Crystal & System & Theory & Unit cell dimension a [Å] & Lattice constant b [Å] & c [Å] & Average bond length at the dopant site (6 nearest neighbors) [Å] & Relative change in volume per atom [%] \\
\hline
paramontroseite vanadium dioxide & vanadium-site Y, 1 in every 8 substituted & r²SCAN & 9.660 & 3.007 & 4.680 & 2.229 & 7.239 \\